Calculated properties

crystal	space group	case	method	lowest optical-branch frequency at the BZ center (negative for an imaginary mode) [cm⁻¹]
monoclinic zinc tin trioxide (ZnSnO3)	P2/c, no. 13	(001)-plane biaxial strain: -2%	MACE-MPA-0+D3(BJ) (machine-learned potential)	37.75